Compound & System & Functional & Remark & Piezo coefficient d33 [pm/V] & Piezo coefficient d31 [pm/V] & Piezo coefficient d32 [pm/V] & Piezo coefficient d15 [pm/V] & Piezo coefficient d24 [pm/V] & Substrate-clamped piezoelectric response d33,f along c [pm/V] \\
\hline
La-doped ferroelectric HfO₂ (Pca21, 6.25% cation substitution, 1.56% of O sites vacant for charge compensation) with dopants filling adjacent (001) cation planes one after another & cell and ions relaxed to zero stress, Hf₃₀La₂O₆₃ cell, single-domain state, 1 along the long axis, 3 along P measured from the fluorite phase & r2SCAN+rVV10 & not checked against measurements & -2.6 & -2.7 & -2.2 & -2.8 & 7.1 & -4.15 \\